DFT results

the (010) RbKC2 surface in No. 62 (8.6 Å slab) was studied in PET-MAD-S 1.6 (machine-learned potential), where its specific surface energy equals 0.28 J/m2. the (110) TaW2Mo surface in No. 99 (6.7 Å slab) was studied in hybrid DFT (HSE06) (remark: doubtful: it includes the strain energy of another functional's geometry), where its specific surface energy equals 3.58 J/m2. the (100) CrFeCo2 surface in No. 119 (5.2 Å slab) was studied in MACE-MPA-0 (machine-learned potential), where its specific surface energy equals 2.57 J/m2. the (001) YCo4Sn6 surface in No. 121 (13.9 Å slab) was studied in MACE-MPA-0 (machine-learned potential), where its specific surface energy equals 1.01 J/m2. Within SevenNet-l3i5 (machine-learned potential), the (110) Ca2Ge3O8 surface in No. 12 (5.1 Å slab) is found to have a specific surface energy of 0.72 J/m2. the (001) GaAlP2 surface in No. 10 (19.4 Å slab) was studied in DFT (r2SCAN), where its specific surface energy equals 0.39 J/m2. the (001) Zr2N surface in No. 141 (9.5 Å slab) was studied in PET-OMat-S (machine-learned potential), where its specific surface energy equals 1.60 J/m2. The (001) surface of ScPd in Cmcm (8.9 Å film) was studied in DFT (PBEsol), where its specific surface energy equals 1.59 J/m2. the (110) MgFeRhPt surface in No. 216 (6.4 Å slab) was studied in PET-OMat-S (machine-learned potential), where its specific surface energy equals 1.51 J/m2. Within hybrid DFT (HSE06), the (010) Hf2Se3 surface in No. 11 (3.7 Å slab) (remark: doubtful: it includes the strain energy of another functional's geometry) is found to have a specific surface energy of 0.56 J/m2. Within hybrid DFT (HSE06), the (010) HfTi2VO8 surface in No. 71 (9.8 Å slab) (remark: doubtful: it includes the strain energy of another functional's geometry) is found to have a specific surface energy of 0.65 J/m2. A (010) slab of LiP (lithium monophosphide) in No. 14 (4.9 Å slab) was studied in PET-MAD-S 1.6 (machine-learned potential), where its specific surface energy equals 0.62 J/m2.